Relaxed structures from a DFT study of these cases:
- MoOCl4 adsorbed on hydroxylated monoclinic HfO2(-111), with 2.3 terminal OH and 2.3 bridging OH per nm²
- the reaction MoOCl4 → MoOCl3* + Cl* on hydroxylated monoclinic HfO2(-111), with 2.3 terminal OH and 2.3 bridging OH per nm²
- the reaction O-H* + MoOCl4 → O-MoOCl3* + HCl on hydroxylated monoclinic HfO2(-111), with 2.3 terminal OH and 2.3 bridging OH per nm²

They can include metastable forms and reference structures, such as a clean host or a free molecule. Learned potentials proposed many of the starting structures, and made any amorphous part.

A slab (Cl4H12Hf36MoO79), relaxed in r2SCAN+rVV10 with the first 45 atoms held:
132
Lattice="11.8704 0 0 -4.9449 11.0328 0 0 0 30" pbc="T T F"
H 5.751 0.775 6.004
H 0.148 4.439 6
H 6.411 8.122 6.001
O 6.536 0.742 6.556
O 0.933 4.409 6.553
O 7.196 8.091 6.554
H 7.313 2.317 6.789
H 1.708 5.995 6.787
H -3.897 9.674 6.787
O 7.827 3.063 7.194
O 2.221 6.74 7.193
O -3.384 10.418 7.194
O 10.59 0.437 7.717
O 4.985 4.115 7.717
O -0.62 7.793 7.717
O 4.18 0.523 7.891
O -1.425 4.201 7.891
O 4.84 7.878 7.891
O 1.743 1.992 8.309
Hf 9.5 2.307 8.263
O 8.008 5.67 8.308
Hf 3.895 5.984 8.263
O 2.403 9.348 8.307
Hf -1.71 9.662 8.263
Hf 6.26 0.164 8.485
O 8.253 0.694 8.528
Hf 3.756 2.563 8.468
Hf 0.655 3.841 8.484
O 2.648 4.372 8.528
Hf -1.849 6.241 8.467
Hf 6.92 7.519 8.484
O -2.957 8.05 8.527
Hf 4.416 9.918 8.467
Hf 0.508 0.409 8.787
Hf 6.774 4.087 8.787
Hf 1.168 7.764 8.787
O 5.817 2.116 9.188
O 0.213 5.793 9.187
O 6.478 9.47 9.187
O -0.556 2.245 9.378
O 5.71 5.923 9.378
O 0.104 9.6 9.378
O 8.502 3.201 9.728
O 2.897 6.879 9.728
O -2.708 10.556 9.728
O 3.699 2.783 10.432
O -1.9 6.451 10.434
O 4.365 10.119 10.434
O 6.61 0.144 10.786
O 1.017 3.833 10.789
O 7.279 7.52 10.802
O 0.205 0.29 10.943
O 6.467 3.986 10.947
O 0.86 7.654 10.939
Hf 5.485 1.992 11.306
Hf -0.105 5.651 11.294
Hf 6.149 9.332 11.29
Hf -0.262 2.283 11.544
Hf 0.386 9.636 11.547
O 4.218 0.411 11.585
O -1.379 4.087 11.587
Hf 5.991 5.972 11.595
O 4.879 7.77 11.592
O 9.639 1.662 11.681
Hf 8.517 3.478 11.736
O 4.033 5.37 11.72
O -1.6 9.036 11.681
Hf -2.692 10.865 11.74
Hf 2.907 7.181 11.758
Hf 8.354 0.113 11.975
Hf 2.771 3.796 12.001
Hf -2.841 7.464 11.981
O 1.769 1.798 12.335
O 8.051 5.463 12.323
O 2.411 9.156 12.347
O 7.243 1.948 12.479
O 1.64 5.639 12.509
O -3.984 9.311 12.559
O -1.064 6.666 12.849
O 4.526 2.97 12.858
O 5.206 10.292 12.868
O -0.272 2.57 13.567
O 6.067 6.349 13.629
O 0.35 9.9 13.581
O 8.846 3.511 13.891
O 3.207 7.259 13.946
O -2.385 10.895 13.894
O 8.019 0.007 14.05
O 2.401 3.642 14.087
O -3.192 7.333 14.091
Hf 7.775 5.321 14.422
Hf 1.486 1.706 14.488
Hf 2.109 9.057 14.499
O 5.594 1.376 14.749
Hf -3.585 9.319 14.703
Hf 7.586 1.92 14.788
O 6.522 3.754 14.818
O -0.001 5.067 14.761
Hf 1.998 5.616 14.796
Hf -1.11 6.879 14.814
Hf 5.152 10.6 14.813
O 0.235 0.12 14.9
Hf 4.485 3.222 14.864
Hf -1.244 3.471 15.049
O 0.892 7.458 14.989
O 6.357 8.747 15.097
Hf -0.601 10.846 15.068
O 4.079 5.255 15.184
Hf 4.947 7.196 15.163
O 9.676 1.558 15.398
O -1.619 8.891 15.393
O -2.343 5.329 15.541
O 3.911 9.098 15.497
O 3.249 1.636 15.571
O 0.432 2.695 16.104
O 1.063 10.067 16.107
O 6.675 6.033 16.176
H 0.964 3.43 16.508
H 1.582 10.805 16.523
O 7.309 1.336 16.705
O 1.788 4.994 16.7
O -3.513 9.9 16.919
H -4.27 10.419 17.215
H 8.056 1.369 17.308
H 2.554 5.013 17.286
H -3.431 9.137 17.525
Cl 5.01 3.699 17.557
Cl 4.566 7.12 17.69
O 7.925 4.263 17.813
Mo 6.719 5.41 17.896
Cl 8.123 7.224 18.506
Cl 6.063 5.357 20.095

A slab (Cl4H12Hf36MoO79), relaxed in r2SCAN+rVV10 with the first 45 atoms held:
132
Lattice="11.8704 0 0 -4.9449 11.0328 0 0 0 30" pbc="T T F"
H 5.751 0.775 6.004
H 0.148 4.439 6
H 6.411 8.122 6.001
O 6.536 0.742 6.556
O 0.933 4.409 6.553
O 7.196 8.091 6.554
H 7.313 2.317 6.789
H 1.708 5.995 6.787
H -3.897 9.674 6.787
O 7.827 3.063 7.194
O 2.221 6.74 7.193
O -3.384 10.418 7.194
O 10.59 0.437 7.717
O 4.985 4.115 7.717
O -0.62 7.793 7.717
O 4.18 0.523 7.891
O -1.425 4.201 7.891
O 4.84 7.878 7.891
O 1.743 1.992 8.309
Hf 9.5 2.307 8.263
O 8.008 5.67 8.308
Hf 3.895 5.984 8.263
O 2.403 9.348 8.307
Hf -1.71 9.662 8.263
Hf 6.26 0.164 8.485
O 8.253 0.694 8.528
Hf 3.756 2.563 8.468
Hf 0.655 3.841 8.484
O 2.648 4.372 8.528
Hf -1.849 6.241 8.467
Hf 6.92 7.519 8.484
O -2.957 8.05 8.527
Hf 4.416 9.918 8.467
Hf 0.508 0.409 8.787
Hf 6.774 4.087 8.787
Hf 1.168 7.764 8.787
O 5.817 2.116 9.188
O 0.213 5.793 9.187
O 6.478 9.47 9.187
O -0.556 2.245 9.378
O 5.71 5.923 9.378
O 0.104 9.6 9.378
O 8.502 3.201 9.728
O 2.897 6.879 9.728
O -2.708 10.556 9.728
O 3.702 2.765 10.432
O -1.909 6.44 10.436
O 4.36 10.123 10.433
O 6.616 0.148 10.782
O 1.004 3.84 10.801
O 7.277 7.498 10.793
O 0.201 0.3 10.942
O 6.468 3.977 10.938
O 0.869 7.653 10.941
Hf 5.497 1.974 11.294
Hf -0.132 5.663 11.308
Hf 6.158 9.335 11.295
Hf 5.996 5.953 11.547
Hf 0.392 9.633 11.544
O 4.225 0.413 11.604
Hf -0.273 2.287 11.578
O -1.387 4.089 11.616
O 4.887 7.769 11.605
O 9.629 1.681 11.688
O 4.011 5.36 11.666
Hf 2.916 7.186 11.739
O -1.581 9.031 11.676
Hf -2.699 10.844 11.742
Hf 8.513 3.49 11.761
Hf 8.363 0.12 11.984
Hf 2.762 3.789 11.97
Hf -2.839 7.468 12
O 1.773 1.794 12.328
O 2.436 9.155 12.348
O 8.02 5.464 12.366
O 7.237 1.95 12.501
O 1.632 5.638 12.53
O -3.972 9.305 12.501
O 4.551 3.001 12.844
O 5.207 10.355 12.847
O -1.06 6.663 12.865
O -0.265 2.566 13.617
O 5.937 6.187 13.587
O 0.391 9.914 13.567
O 8.812 3.502 13.949
O 3.22 7.204 13.898
O -2.398 10.877 13.901
O 2.432 3.659 14.066
O -3.196 7.343 14.083
O 3.089 11.019 14.082
Hf 1.487 1.655 14.464
Hf 7.715 5.347 14.502
Hf 2.137 9.05 14.498
O 5.598 1.395 14.737
Hf 1.97 5.629 14.69
O 6.243 8.729 14.745
Hf 7.597 1.924 14.819
Hf 4.489 3.2 14.807
O 0.007 5.066 14.809
Hf -3.625 9.274 14.801
Hf 5.154 10.566 14.811
Hf -1.136 6.906 14.873
O 0.918 7.46 14.909
O 0.247 0.066 14.973
O 6.487 3.77 15.009
Hf -0.596 10.826 15.032
Hf 4.997 7.147 15.058
Hf -1.266 3.486 15.153
O 9.672 1.547 15.424
O -1.554 8.945 15.392
O 3.94 5.24 15.471
O -2.382 5.35 15.501
O 3.269 1.652 15.564
O 3.916 9.014 15.575
O 0.526 2.622 16.028
O 6.663 6.377 16.101
O 1.079 10.06 16.092
H 7.185 7.119 16.508
H 1.592 10.799 16.512
O 7.297 1.342 16.739
O 7.967 8.666 16.724
O 1.636 5.427 16.91
H 0.64 2.503 16.974
O -0.548 6.703 17.086
H 8.066 1.337 17.316
H 2.404 4.974 17.29
H -3.122 8.614 17.281
Cl -1.188 3.972 17.876
Mo 0.327 5.956 18.347
Cl 1.671 7.681 18.935
Cl 1.6 4.32 19.51
Cl -1.024 6.312 20.13

A slab (Cl4H12Hf36MoO79), relaxed in r2SCAN+rVV10 with the first 45 atoms held:
132
Lattice="11.8704 0 0 -4.9449 11.0328 0 0 0 30" pbc="T T F"
H 5.751 0.775 6.004
H 0.148 4.439 6
H 6.411 8.122 6.001
O 6.536 0.742 6.556
O 0.933 4.409 6.553
O 7.196 8.091 6.554
H 7.313 2.317 6.789
H 1.708 5.995 6.787
H -3.897 9.674 6.787
O 7.827 3.063 7.194
O 2.221 6.74 7.193
O -3.384 10.418 7.194
O 10.59 0.437 7.717
O 4.985 4.115 7.717
O -0.62 7.793 7.717
O 4.18 0.523 7.891
O -1.425 4.201 7.891
O 4.84 7.878 7.891
O 1.743 1.992 8.309
Hf 9.5 2.307 8.263
O 8.008 5.67 8.308
Hf 3.895 5.984 8.263
O 2.403 9.348 8.307
Hf -1.71 9.662 8.263
Hf 6.26 0.164 8.485
O 8.253 0.694 8.528
Hf 3.756 2.563 8.468
Hf 0.655 3.841 8.484
O 2.648 4.372 8.528
Hf -1.849 6.241 8.467
Hf 6.92 7.519 8.484
O -2.957 8.05 8.527
Hf 4.416 9.918 8.467
Hf 0.508 0.409 8.787
Hf 6.774 4.087 8.787
Hf 1.168 7.764 8.787
O 5.817 2.116 9.188
O 0.213 5.793 9.187
O 6.478 9.47 9.187
O -0.556 2.245 9.378
O 5.71 5.923 9.378
O 0.104 9.6 9.378
O 8.502 3.201 9.728
O 2.897 6.879 9.728
O -2.708 10.556 9.728
O 3.7 2.781 10.434
O -1.904 6.445 10.434
O 4.365 10.118 10.434
O 6.61 0.148 10.786
O 1.015 3.831 10.791
O 7.277 7.516 10.797
O 0.204 0.289 10.942
O 6.47 3.987 10.947
O 0.86 7.652 10.936
Hf 5.484 1.99 11.307
Hf -0.106 5.65 11.293
Hf 6.149 9.333 11.293
Hf -0.262 2.279 11.548
Hf 0.387 9.635 11.54
O 4.217 0.412 11.592
O -1.376 4.088 11.598
Hf 5.993 5.968 11.587
O 4.879 7.771 11.599
O 9.635 1.668 11.677
Hf 8.517 3.485 11.741
O 4.032 5.369 11.716
O -1.6 9.036 11.675
Hf -2.696 10.86 11.744
Hf 2.907 7.18 11.751
Hf 8.358 0.114 11.974
Hf 2.768 3.791 12.003
Hf -2.844 7.467 11.981
O 1.764 1.792 12.34
O 8.049 5.468 12.341
O 2.415 9.156 12.34
O 7.245 1.95 12.484
O 1.64 5.638 12.508
O -3.987 9.305 12.552
O -1.06 6.678 12.844
O 4.524 2.973 12.86
O 5.213 10.311 12.87
O -0.285 2.538 13.576
O 6.065 6.342 13.62
O 0.355 9.892 13.569
O 8.845 3.524 13.898
O 3.199 7.259 13.935
O -2.397 10.883 13.898
O 8.018 0 14.047
O 2.387 3.628 14.084
O -3.177 7.344 14.097
Hf 1.477 1.694 14.504
Hf 7.761 5.335 14.45
Hf 2.108 9.061 14.497
O 5.597 1.38 14.733
O -0.013 5.067 14.73
Hf -3.609 9.305 14.726
Hf 7.59 1.918 14.775
O 6.527 3.754 14.799
Hf 1.989 5.607 14.781
Hf -1.103 6.882 14.805
Hf 5.156 10.596 14.824
Hf 4.485 3.216 14.861
O 0.25 0.095 14.958
Hf -1.25 3.469 15.049
O 0.895 7.454 14.99
O 6.313 8.74 15.011
Hf -0.596 10.848 15.045
O 4.062 5.237 15.144
Hf 4.937 7.193 15.113
O 9.662 1.562 15.4
O -1.592 8.929 15.423
O -2.34 5.347 15.546
O 3.903 9.095 15.511
O 3.253 1.636 15.579
O 0.425 2.704 16.098
O 1.058 10.066 16.094
O 6.632 6.079 16.216
H 0.955 3.438 16.508
H 1.58 10.819 16.495
O 7.275 1.284 16.682
O 1.755 4.983 16.686
O -3.644 9.116 16.939
O 5.262 3.951 17.107
H -2.735 8.933 17.212
H 8.017 1.299 17.292
H 2.477 5.057 17.318
H 7.665 8.528 17.509
Cl 4.341 6.956 17.616
Mo 6.213 5.202 17.792
Cl 8.125 4.012 18.075
Cl 7.385 7.102 18.934
Cl 5.261 4.911 19.867

A slab (Cl4H12Hf36MoO79), relaxed in r2SCAN+rVV10 with the first 45 atoms held:
132
Lattice="11.8704 0 0 -4.9449 11.0328 0 0 0 30" pbc="T T F"
H 5.751 0.775 6.004
H 0.148 4.439 6
H 6.411 8.122 6.001
O 6.536 0.742 6.556
O 0.933 4.409 6.553
O 7.196 8.091 6.554
H 7.313 2.317 6.789
H 1.708 5.995 6.787
H -3.897 9.674 6.787
O 7.827 3.063 7.194
O 2.221 6.74 7.193
O -3.384 10.418 7.194
O 10.59 0.437 7.717
O 4.985 4.115 7.717
O -0.62 7.793 7.717
O 4.18 0.523 7.891
O -1.425 4.201 7.891
O 4.84 7.878 7.891
O 1.743 1.992 8.309
Hf 9.5 2.307 8.263
O 8.008 5.67 8.308
Hf 3.895 5.984 8.263
O 2.403 9.348 8.307
Hf -1.71 9.662 8.263
Hf 6.26 0.164 8.485
O 8.253 0.694 8.528
Hf 3.756 2.563 8.468
Hf 0.655 3.841 8.484
O 2.648 4.372 8.528
Hf -1.849 6.241 8.467
Hf 6.92 7.519 8.484
O -2.957 8.05 8.527
Hf 4.416 9.918 8.467
Hf 0.508 0.409 8.787
Hf 6.774 4.087 8.787
Hf 1.168 7.764 8.787
O 5.817 2.116 9.188
O 0.213 5.793 9.187
O 6.478 9.47 9.187
O -0.556 2.245 9.378
O 5.71 5.923 9.378
O 0.104 9.6 9.378
O 8.502 3.201 9.728
O 2.897 6.879 9.728
O -2.708 10.556 9.728
O 3.699 2.769 10.433
O -1.902 6.448 10.432
O 4.358 10.12 10.436
O 6.615 0.142 10.791
O 1.011 3.827 10.784
O 7.271 7.516 10.795
O 0.207 0.297 10.942
O 6.467 3.979 10.942
O 0.864 7.654 10.938
Hf 5.494 1.979 11.295
Hf -0.109 5.654 11.294
Hf 6.141 9.338 11.303
Hf -0.266 2.279 11.543
Hf 0.391 9.631 11.547
O 4.225 0.413 11.609
O -1.381 4.091 11.599
Hf 5.994 5.965 11.571
O 4.881 7.767 11.611
O 9.631 1.676 11.68
Hf 8.513 3.491 11.741
O 4.025 5.359 11.69
O -1.593 9.038 11.67
Hf -2.694 10.857 11.746
Hf 2.909 7.17 11.76
Hf 8.368 0.113 11.993
Hf 2.757 3.798 11.984
Hf -2.846 7.472 11.976
O 1.777 1.796 12.349
O 8.037 5.476 12.327
O 2.42 9.142 12.362
O 7.24 1.949 12.497
O 1.633 5.631 12.504
O -3.98 9.31 12.529
O 4.545 2.998 12.843
O -1.055 6.679 12.845
O 5.201 10.334 12.865
O -0.262 2.569 13.564
O 6.001 6.255 13.613
O 0.347 9.87 13.584
O 8.818 3.529 13.896
O 3.218 7.188 13.947
O -2.39 10.873 13.909
O 2.43 3.664 14.081
O -3.171 7.344 14.075
O 3.072 11.019 14.079
Hf 1.477 1.692 14.498
Hf 7.759 5.338 14.462
Hf 2.118 9.03 14.504
O 5.587 1.377 14.739
O -0.003 5.077 14.743
Hf -3.637 9.301 14.739
Hf 7.588 1.924 14.792
Hf 4.496 3.21 14.807
Hf 1.997 5.603 14.816
Hf -1.108 6.883 14.809
O 6.266 8.758 14.847
O 0.246 0.109 14.901
O 6.512 3.747 14.943
Hf 5.136 10.583 14.851
Hf -1.253 3.476 15.028
O 0.895 7.449 15.006
Hf 5.007 7.154 15.142
Hf -0.602 10.825 15.052
O 9.658 1.593 15.369
O 4.065 5.228 15.423
O -1.614 8.916 15.463
O 3.892 9.033 15.523
O 3.26 1.659 15.572
O -2.336 5.334 15.565
O 6.765 6.267 16.029
O 0.418 2.704 16.092
O 1.07 10.061 16.1
H 0.932 3.445 16.508
H 1.589 10.807 16.503
O 7.307 1.334 16.719
O 1.697 5.015 16.737
H 7.104 6.4 16.918
O -3.871 9.019 16.871
H -2.944 8.851 17.104
H 8.08 1.281 17.287
H 2.472 4.991 17.305
Cl 5.651 10.808 17.641
Cl 5.055 7.674 17.905
Mo 6.86 9.11 18.716
Cl 8.015 7.154 19.156
Cl -3.291 10.516 19.295
O 6.134 9.264 20.202

A slab (Cl4H12Hf36MoO79), relaxed in r2SCAN+rVV10 with the first 45 atoms held:
132
Lattice="11.8704 0 0 -4.9449 11.0328 0 0 0 30" pbc="T T F"
H 5.751 0.775 6.004
H 0.148 4.439 6
H 6.411 8.122 6.001
O 6.536 0.742 6.556
O 0.933 4.409 6.553
O 7.196 8.091 6.554
H 7.313 2.317 6.789
H 1.708 5.995 6.787
H -3.897 9.674 6.787
O 7.827 3.063 7.194
O 2.221 6.74 7.193
O -3.384 10.418 7.194
O 10.59 0.437 7.717
O 4.985 4.115 7.717
O -0.62 7.793 7.717
O 4.18 0.523 7.891
O -1.425 4.201 7.891
O 4.84 7.878 7.891
O 1.743 1.992 8.309
Hf 9.5 2.307 8.263
O 8.008 5.67 8.308
Hf 3.895 5.984 8.263
O 2.403 9.348 8.307
Hf -1.71 9.662 8.263
Hf 6.26 0.164 8.485
O 8.253 0.694 8.528
Hf 3.756 2.563 8.468
Hf 0.655 3.841 8.484
O 2.648 4.372 8.528
Hf -1.849 6.241 8.467
Hf 6.92 7.519 8.484
O -2.957 8.05 8.527
Hf 4.416 9.918 8.467
Hf 0.508 0.409 8.787
Hf 6.774 4.087 8.787
Hf 1.168 7.764 8.787
O 5.817 2.116 9.188
O 0.213 5.793 9.187
O 6.478 9.47 9.187
O -0.556 2.245 9.378
O 5.71 5.923 9.378
O 0.104 9.6 9.378
O 8.502 3.201 9.728
O 2.897 6.879 9.728
O -2.708 10.556 9.728
O 3.7 2.78 10.434
O -1.902 6.449 10.434
O 4.364 10.117 10.433
O 6.61 0.145 10.786
O 1.014 3.831 10.789
O 7.278 7.518 10.799
O 0.205 0.292 10.942
O 6.467 3.984 10.945
O 0.86 7.654 10.938
Hf 5.486 1.988 11.303
Hf -0.108 5.653 11.294
Hf 6.151 9.332 11.291
Hf -0.263 2.281 11.548
Hf 0.386 9.634 11.547
O 4.218 0.413 11.594
O -1.378 4.087 11.596
Hf 5.993 5.968 11.584
O 4.881 7.77 11.597
O 9.636 1.665 11.679
Hf 8.516 3.481 11.74
O 4.032 5.367 11.712
O -1.599 9.039 11.679
Hf -2.695 10.864 11.743
Hf 2.908 7.178 11.754
Hf 8.356 0.113 11.974
Hf 2.764 3.797 11.997
Hf -2.843 7.469 11.984
O 1.768 1.797 12.342
O 8.049 5.464 12.33
O 2.415 9.151 12.347
O 7.241 1.948 12.483
O 1.64 5.638 12.506
O -3.983 9.315 12.552
O -1.062 6.673 12.846
O 4.529 2.981 12.858
O 5.21 10.307 12.862
O -0.277 2.554 13.575
O 6.054 6.324 13.616
O 0.354 9.895 13.577
O 8.838 3.511 13.895
O 3.216 7.241 13.942
O -2.394 10.896 13.904
O 3.075 11.031 14.048
O 2.403 3.641 14.084
O -3.196 7.338 14.089
Hf 7.768 5.329 14.436
Hf 1.482 1.703 14.502
Hf 2.11 9.052 14.5
O 5.592 1.372 14.729
O 0.005 5.062 14.75
Hf -3.586 9.316 14.724
Hf 7.589 1.913 14.786
Hf 4.494 3.214 14.843
O 6.525 3.748 14.841
Hf 1.998 5.606 14.8
Hf -1.106 6.883 14.81
Hf 5.151 10.594 14.81
O 0.239 0.114 14.941
O 0.901 7.451 14.986
O 6.329 8.748 15.017
Hf -1.25 3.473 15.051
Hf 4.961 7.189 15.127
Hf -0.598 10.838 15.063
O 4.077 5.233 15.229
O 9.664 1.557 15.401
O -1.605 8.894 15.378
O -2.332 5.336 15.516
O 3.908 9.087 15.508
O 3.259 1.648 15.58
O 0.426 2.7 16.107
O 1.062 10.058 16.097
O 6.711 6.112 16.172
H 0.952 3.434 16.52
H 1.581 10.809 16.506
O 7.264 1.283 16.689
O 1.766 5.004 16.711
O -3.61 9.662 16.943
H 7.983 1.334 17.324
O 5.401 4.074 17.309
H 2.509 5.051 17.32
H -4.353 10.191 17.256
H -3.601 8.841 17.52
Cl 4.572 7.084 17.683
Mo 6.43 5.324 17.818
Cl 8.294 4.019 18.031
Cl 7.949 7.228 18.624
Cl 5.74 5.295 20.003

A slab (Cl4H12Hf36MoO79), relaxed in r2SCAN+rVV10 with the first 45 atoms held:
132
Lattice="11.8704 0 0 -4.9449 11.0328 0 0 0 30" pbc="T T F"
H 5.751 0.775 6.004
H 0.148 4.439 6
H 6.411 8.122 6.001
O 6.536 0.742 6.556
O 0.933 4.409 6.553
O 7.196 8.091 6.554
H 7.313 2.317 6.789
H 1.708 5.995 6.787
H -3.897 9.674 6.787
O 7.827 3.063 7.194
O 2.221 6.74 7.193
O -3.384 10.418 7.194
O 10.59 0.437 7.717
O 4.985 4.115 7.717
O -0.62 7.793 7.717
O 4.18 0.523 7.891
O -1.425 4.201 7.891
O 4.84 7.878 7.891
O 1.743 1.992 8.309
Hf 9.5 2.307 8.263
O 8.008 5.67 8.308
Hf 3.895 5.984 8.263
O 2.403 9.348 8.307
Hf -1.71 9.662 8.263
Hf 6.26 0.164 8.485
O 8.253 0.694 8.528
Hf 3.756 2.563 8.468
Hf 0.655 3.841 8.484
O 2.648 4.372 8.528
Hf -1.849 6.241 8.467
Hf 6.92 7.519 8.484
O -2.957 8.05 8.527
Hf 4.416 9.918 8.467
Hf 0.508 0.409 8.787
Hf 6.774 4.087 8.787
Hf 1.168 7.764 8.787
O 5.817 2.116 9.188
O 0.213 5.793 9.187
O 6.478 9.47 9.187
O -0.556 2.245 9.378
O 5.71 5.923 9.378
O 0.104 9.6 9.378
O 8.502 3.201 9.728
O 2.897 6.879 9.728
O -2.708 10.556 9.728
O 3.7 2.768 10.434
O -1.903 6.448 10.432
O 4.359 10.123 10.437
O 6.616 0.143 10.793
O 1.011 3.826 10.783
O 7.271 7.517 10.795
O 0.208 0.297 10.943
O 6.468 3.978 10.942
O 0.864 7.655 10.938
Hf 5.495 1.978 11.296
Hf -0.11 5.654 11.294
Hf 6.14 9.339 11.305
Hf -0.266 2.278 11.544
Hf 0.391 9.632 11.548
O 4.225 0.413 11.608
O -1.381 4.091 11.601
Hf 5.993 5.963 11.564
O 4.88 7.767 11.608
O 9.632 1.676 11.682
Hf 8.513 3.49 11.743
O 4.023 5.358 11.683
O -1.593 9.038 11.671
Hf -2.694 10.857 11.747
Hf 2.908 7.169 11.759
Hf 8.369 0.112 11.998
Hf 2.757 3.798 11.984
Hf -2.847 7.472 11.976
O 8.037 5.477 12.329
O 1.778 1.797 12.35
O 2.42 9.143 12.363
O 7.24 1.948 12.5
O 1.631 5.629 12.503
O -3.979 9.31 12.532
O 4.547 3 12.845
O -1.057 6.681 12.845
O 5.203 10.333 12.871
O -0.26 2.569 13.564
O 5.99 6.243 13.601
O 0.348 9.872 13.585
O 8.815 3.53 13.898
O 3.214 7.185 13.941
O -2.387 10.876 13.908
O 2.434 3.666 14.083
O -3.177 7.343 14.079
O 3.074 11.016 14.087
Hf 1.478 1.692 14.499
Hf 7.752 5.341 14.463
Hf 2.12 9.029 14.505
O 5.588 1.381 14.742
O -0.002 5.078 14.742
Hf -3.635 9.301 14.739
Hf 7.589 1.927 14.795
Hf 4.497 3.21 14.809
Hf 1.995 5.604 14.816
Hf -1.107 6.885 14.808
O 6.268 8.751 14.845
O 0.252 0.104 14.909
Hf 5.136 10.579 14.863
Hf -1.254 3.477 15.027
O 6.509 3.757 14.952
O 0.895 7.45 15.008
Hf 5.008 7.146 15.128
Hf -0.601 10.827 15.054
O 9.66 1.595 15.361
O 4.07 5.234 15.427
O -1.615 8.921 15.461
O 3.894 9.02 15.528
O 3.26 1.66 15.573
O -2.335 5.341 15.558
O 0.417 2.705 16.091
O 6.761 6.273 16.053
O 1.071 10.062 16.1
H 0.931 3.445 16.509
H 1.591 10.807 16.503
H 7.262 6.848 16.646
O 7.312 1.33 16.718
O 1.699 5.014 16.736
O -3.892 8.887 16.856
H -2.964 8.771 17.113
H 8.082 1.278 17.29
H 2.472 4.989 17.307
Cl 5.658 10.834 17.614
Cl 5.102 7.711 17.962
Mo 6.861 9.147 18.755
Cl -3.294 10.622 19.149
Cl 8.062 7.272 19.323
O 6.141 9.389 20.231

A slab (H12Hf36O78), relaxed in r2SCAN+rVV10 with the first 45 atoms held:
126
Lattice="11.8704 0 0 -4.9449 11.0328 0 0 0 30" pbc="T T F"
H 5.751 0.775 6.004
H 0.148 4.439 6
H 6.411 8.122 6.001
O 6.536 0.742 6.556
O 0.933 4.409 6.553
O 7.196 8.091 6.554
H 7.313 2.317 6.789
H 1.708 5.995 6.787
H -3.897 9.674 6.787
O 7.827 3.063 7.194
O 2.221 6.74 7.193
O -3.384 10.418 7.194
O 10.59 0.437 7.717
O 4.985 4.115 7.717
O -0.62 7.793 7.717
O 4.18 0.523 7.891
O -1.425 4.201 7.891
O 4.84 7.878 7.891
O 1.743 1.992 8.309
Hf 9.5 2.307 8.263
O 8.008 5.67 8.308
Hf 3.895 5.984 8.263
O 2.403 9.348 8.307
Hf -1.71 9.662 8.263
Hf 6.26 0.164 8.485
O 8.253 0.694 8.528
Hf 3.756 2.563 8.468
Hf 0.655 3.841 8.484
O 2.648 4.372 8.528
Hf -1.849 6.241 8.467
Hf 6.92 7.519 8.484
O -2.957 8.05 8.527
Hf 4.416 9.918 8.467
Hf 0.508 0.409 8.787
Hf 6.774 4.087 8.787
Hf 1.168 7.764 8.787
O 5.817 2.116 9.188
O 0.213 5.793 9.187
O 6.478 9.47 9.187
O -0.556 2.245 9.378
O 5.71 5.923 9.378
O 0.104 9.6 9.378
O 8.502 3.201 9.728
O 2.897 6.879 9.728
O -2.708 10.556 9.728
O 3.698 2.766 10.436
O -1.907 6.443 10.435
O 4.358 10.12 10.435
O 6.613 0.147 10.787
O 1.008 3.825 10.788
O 7.273 7.503 10.787
O 0.206 0.299 10.938
O 6.471 3.977 10.939
O 0.866 7.655 10.938
Hf 5.491 1.977 11.297
Hf -0.114 5.654 11.297
Hf 6.151 9.332 11.297
Hf -0.268 2.276 11.547
Hf 5.998 5.954 11.547
Hf 0.393 9.631 11.547
O 4.225 0.413 11.62
O -1.38 4.091 11.62
O 4.886 7.768 11.62
O 9.625 1.681 11.677
O 4.02 5.359 11.677
O -1.585 9.037 11.678
Hf 8.511 3.495 11.752
Hf 2.906 7.172 11.752
Hf -2.699 10.85 11.752
Hf 8.361 0.118 11.987
Hf 2.755 3.796 11.987
Hf -2.85 7.473 11.987
O 1.77 1.793 12.358
O 8.036 5.471 12.357
O 2.43 9.148 12.358
O 7.237 1.951 12.503
O 1.632 5.629 12.503
O -3.974 9.306 12.503
O 4.551 3.008 12.848
O -1.054 6.686 12.847
O 5.211 10.364 12.847
O -0.279 2.533 13.579
O 5.986 6.21 13.579
O 0.381 9.888 13.579
O 8.802 3.523 13.924
O 3.197 7.201 13.924
O -2.408 10.879 13.924
O 2.424 3.657 14.085
O -3.181 7.335 14.084
O 3.084 11.013 14.084
Hf 1.47 1.68 14.515
Hf 7.735 5.358 14.515
Hf 2.131 9.035 14.514
O 5.595 1.391 14.739
O -0.01 5.068 14.739
O 6.254 8.746 14.738
Hf 7.59 1.925 14.807
Hf 4.494 3.21 14.812
Hf 1.985 5.603 14.806
Hf -1.111 6.888 14.811
Hf -3.62 9.28 14.805
Hf 5.154 10.566 14.811
O 0.242 0.093 15.007
Hf -1.259 3.466 15.038
O 6.507 3.771 15.007
Hf 5.007 7.144 15.038
O 0.902 7.449 15.005
Hf -0.599 10.821 15.038
O 9.663 1.566 15.407
O 4.058 5.244 15.406
O -1.548 8.922 15.406
O 3.264 1.663 15.575
O -2.342 5.341 15.574
O 3.924 9.019 15.575
O 0.418 2.713 16.1
O 6.684 6.392 16.1
O 1.078 10.068 16.1
H 0.933 3.463 16.502
H 7.2 7.142 16.501
H 1.593 10.818 16.502
O 7.302 1.334 16.732
O 1.697 5.013 16.732
O 7.962 8.686 16.73
H 8.086 1.296 17.285
H 2.48 4.975 17.286
H -3.122 8.646 17.281
